Computed values

At the LDA level, BaO₆SrTaTl [F4̄3m] (remark: doubtful: it includes the strain energy of another functional's geometry) shows a formation energy from the elements of -2.8 eV/atom.